{"compound": "ordered InAs₀.₅Sb₀.₅", "space_group": "P-4m2, No. 115", "method": "PBEsol+D3(BJ)+SOC", "remark": "doubtful", "Hill-averaged shear modulus GH [GPa]": 22.05, "polycrystalline Young's modulus (Hill) [GPa]": 58.09, "C11 [GPa]": 87.65, "C12 [GPa]": 28.46, "C13 [GPa]": 43.20, "C33 [GPa]": 72.18}
{"compound": "Ta-Ag compound Ta₂Ag", "space_group": "I4/mcm, No. 140", "method": "PET-OMat-S (machine-learned potential)", "Hill-averaged shear modulus GH [GPa]": 24.59, "polycrystalline Young's modulus (Hill) [GPa]": 70.72, "C11 [GPa]": 272.4, "C12 [GPa]": 165.0, "C13 [GPa]": 132.2, "C33 [GPa]": 309.1}
{"compound": "Mg₂CdCaS₄ (magnesium cadmium calcium sulfide)", "space_group": "Cm, No. 8", "method": "PET-MAD-S 1.6 (machine-learned potential)", "Hill-averaged shear modulus GH [GPa]": 13.75, "polycrystalline Young's modulus (Hill) [GPa]": 37.97, "ν (Hill average)": 0.381, "longitudinal sound velocity vl (polycrystalline) [km s⁻¹]": 5.145, "shear sound speed (polycrystalline) [km s⁻¹]": 2.257, "θD from the mean sound velocity [K]": 258.3}
{"compound": "ZnGeN₂", "space_group": "P3m1, No. 156", "method": "PBEsol", "Hill-averaged shear modulus GH [GPa]": 80.13, "polycrystalline Young's modulus (Hill) [GPa]": 206.2, "C11 [GPa]": 273.0, "C12 [GPa]": 118.3, "C13 [GPa]": 82.06, "C33 [GPa]": 339.7}
{"compound": "Pb₃ZrTi₂O₉ (lead zirconium titanium oxide)", "space_group": "Pm, No. 6", "method": "SevenNet-l3i5 (machine-learned potential)", "Hill-averaged shear modulus GH [GPa]": 26.12, "polycrystalline Young's modulus (Hill) [GPa]": 67.39, "ν (Hill average)": 0.290, "longitudinal sound velocity vl (polycrystalline) [km s⁻¹]": 3.488, "shear sound speed (polycrystalline) [km s⁻¹]": 1.897, "θD from the mean sound velocity [K]": 258.2}
{"compound": "Sr₂NF", "space_group": "R-3m, No. 166", "method": "PBE", "Hill-averaged shear modulus GH [GPa]": 32.46, "polycrystalline Young's modulus (Hill) [GPa]": 81.20, "C11 [GPa]": 118.3, "C12 [GPa]": 32.27, "C13 [GPa]": 27.65}
{"compound": "MgCdZnSe3", "space_group": "P3m1", "method": "PET-OMAD-S+D3(BJ) (machine-learned potential)", "Hill-averaged shear modulus GH [GPa]": 15.41, "polycrystalline Young's modulus (Hill) [GPa]": 42.33, "C11 [GPa]": 80.94, "C12 [GPa]": 44.30, "C13 [GPa]": 40.23, "C33 [GPa]": 92.93}
{"compound": "In7BP6As2", "space_group": "Pm", "method": "MACE-MPA-0+D3(BJ) (machine-learned potential)", "Hill-averaged shear modulus GH [GPa]": 25.89, "polycrystalline Young's modulus (Hill) [GPa]": 69.26}
{"compound": "Sr₃HfMoO₇ (strontium hafnium molybdenum oxide)", "space_group": "I4mm, No. 107", "method": "MACE-MPA-0 (machine-learned potential)", "Hill-averaged shear modulus GH [GPa]": 62.73, "polycrystalline Young's modulus (Hill) [GPa]": 162.0, "C11 [GPa]": 233.3, "C12 [GPa]": 67.02, "C13 [GPa]": 85.01, "C33 [GPa]": 222.6}
{"compound": "LaPtSb (lanthanum platinum antimonide)", "space_group": "F-43m, No. 216", "method": "PBEsol", "Hill-averaged shear modulus GH [GPa]": 32.99, "polycrystalline Young's modulus (Hill) [GPa]": 88.87, "C11 [GPa]": 166.9, "C12 [GPa]": 61.68, "C44 [GPa]": 23.92}
{"compound": "Ta₂MoVC₄ (tantalum molybdenum vanadium carbide)", "space_group": "C2/m, No. 12", "method": "MACE-MPA-0 (machine-learned potential)", "Hill-averaged shear modulus GH [GPa]": 186.5, "polycrystalline Young's modulus (Hill) [GPa]": 473.8, "ν (Hill average)": 0.270, "longitudinal sound velocity vl (polycrystalline) [km s⁻¹]": 7.335, "shear sound speed (polycrystalline) [km s⁻¹]": 4.116, "θD from the mean sound velocity [K]": 622.8}
{"compound": "InBSb₂", "space_group": "R3m, No. 160", "method": "PET-OMat-S (machine-learned potential)", "Hill-averaged shear modulus GH [GPa]": 15.36, "polycrystalline Young's modulus (Hill) [GPa]": 41.55, "C11 [GPa]": 59.53, "C12 [GPa]": 26.58, "C13 [GPa]": 51.48, "C33 [GPa]": 95.85}